1. Ca3IrO6 (R-3), neutral O vacancy, site 18f at 0.03 0.19 0.4, O-rich: r2SCAN meta-GGA energy of formation 3.40 eV
2. strontium nitride fluoride (Fd-3m, No. 227), neutral F vacancy, F-rich: r2SCAN meta-GGA energy of formation 6.48 eV
3. CuZn2InSe4 (I-42m), neutral Cu vacancy, Cu-rich: r2SCAN meta-GGA energy of formation 0.54 eV
4. Bi₃SbO₇ (P-1, No. 2), neutral Bi vacancy, site 2i at 0.26 0.5 0.88, Bi-rich: r2SCAN meta-GGA energy of formation 5.31 eV